Calculated properties

| Formula | Space group | Theory | Static refractive index n(0) | High-frequency relative permittivity | Index of refraction at 589 nm | Δn (long-wavelength limit) | Double refraction for 589 nm light | Abbe coefficient |
|---|---|---|---|---|---|---|---|---|
| Mg2 O4 Tc1 | No. 44 | r2SCAN shifted to the HSE06 gap | 2.10 | 4.42 | 2.18 | 0.351 | 0.437 | 17 |